Calculated properties

formula; symmetry; lab value; theory; computed E_gap [eV]
chalcopyrite CdSiAs2; I-42d; band gap = 1.6 eV (chalcopyrite, 298 K); HSE06 with spin-orbit coupling; 1.58